compound & symmetry & case & method & remark & result \\
\hline
Mo$_{2}$WGe$_{6}$ & Immm, #71 & - & GGA-PBEsol & - & density of states within about 0.2 eV of the Fermi energy 0.251 states/eV per atom \\
V2W & P-3m1 & - & r²SCAN & - & lattice parameter along the a axis 4.262 angstrom; c-axis lattice parameter 2.695 angstrom; volumetric mass density 11.19 g/cm^3; mean nearest-neighbor separation 2.613 angstrom; shortest interatomic contact 2.613 angstrom \\
MoWS$_{3}$Se & P$\bar{6}$m2, #187 & substitutional vanadium impurity at the tungsten site (site 2 of 2), 1 in 6 & r²SCAN & doubtful & total spin magnetic moment of the cell 0.213 μB; maximum spin magnetic moment on a single atom 0.154 μB \\
NbWMo & I4mm & (110) surface, 11.2 Å film & r²SCAN & - & work function 4.52 eV \\
HgC$_{4}$N$_{2}$H$_{4}$Br$_{2}$ & C2/m, #12 & neutral carbon-on-nitrogen antisite (C$_{N}$), 26-atom cell & DFT-LDA & - & total spin magnetic moment of the cell 0.942 μB; maximum spin magnetic moment on a single atom 0.207 μB \\
β-Y$_{2}$Si$_{2}$O$_{7}$ & - & - & GW (G₀W₀@PBE) & - & calculated widest gap in the density of states around E$_{F}$ 6.820 eV; calculated energy gap between occupied and unoccupied states 6.820 eV \\
Al$_{6}$CoGe$_{2}$ & P31m, #157 & neutral aluminum-on-germanium antisite (Al$_{Ge}$), 27-atom cell, from the pure elements & vdW-DF2 & doubtful: it includes the strain energy of another functional's geometry & ΔE$_{f}$ -0.39 eV \\
BiCu$_{2}$KCl$_{6}$ & P$\bar{1}$, #2 & neutral interstitial argon (Ar$_{i}$), 30-atom cell, from the pure elements & GGA-PBEsol & - & ΔE$_{f}$ 0.48 eV \\
Ti3Pt & Pm-3n & Y substituting for Pt, 25% Y & GGA-PBEsol & doubtful: the average over energy may be far from the value at the Fermi level itself, and can even change the other way & density of states within about 0.4 eV of the Fermi energy 1.318 states/eV per atom \\
Pd2AgSn & Fm-3m & - & HSE12 & - & density of states within about 0.2 eV of the Fermi energy 0.290 states/eV per atom; ⟨v$_{F}$⟩ 12.37 10⁵ m/s \\
Ga$_{6}$InP$_{7}$ & P1, #1 & substitutional silicon impurity at the phosphorus site (Si$_{P}$) (site 4 of 4), 1 in 21 & HSE & - & calculated widest gap in the density of states around E$_{F}$ 2.046 eV; calculated energy gap between occupied and unoccupied states 0.000 eV \\
Sc$_{2}$FeGe$_{2}$ & Immm, #71 & - & GGA-PBEsol & - & density of states within about 0.4 eV of the Fermi energy 0.783 states/eV per atom; electron spin polarization in an energy window around E$_{F}$ -2.78 %; maximum spin magnetic moment on a single atom 0.466 μB \\